{"formula": "β-W-type Nb3In", "case": "+1.5% uniaxial strain along [110]", "xc": "LDA", "density of states within about 0.2 eV of the Fermi level [states/eV per atom]": 1.488}
{"formula": "Ca3BeGe6", "sg": "Pm, #6", "xc": "HISS", "density of states within about 0.2 eV of the Fermi level [states/eV per atom]": 0.214}
{"formula": "Sc4IrAg2Zn", "sg": "R-3m, #166", "case": "at 12 GPa", "xc": "r²SCAN+SOC", "density of states within about 0.2 eV of the Fermi level [states/eV per atom]": 0.609}
{"formula": "Hf2IrSi2", "sg": "P4/mbm, #127", "case": "+1.5% shear strain between [100] and [001]", "xc": "PBEsol", "density of states within about 0.2 eV of the Fermi level [states/eV per atom]": 0.413, "energy relative to the unstrained cell [meV/atom]": 1.477, "shear stress [GPa]": 1.961}